## Cu4 Ti1(1 0 0) slab [Pnma], 8.9 Å slab
DFT-r2SCAN results
mean distance to the nearest neighbour: 2.485 Å
distance between the film's outermost nuclei: 7.490 Å
shortest distance between two atoms: 2.420 Å

## Mo3VS6Se2 [P3m1], neutral Mo vacancy (site 2 of 3), 36-atom cell
rVV10 results
density of states within about 0.4 eV of the Fermi level: 0.370 states/eV per atom
spin polarisation near the Fermi level: -14.74 %
net spin moment of the cell: 2.487 μB
largest spin moment on one atom: 0.767 μB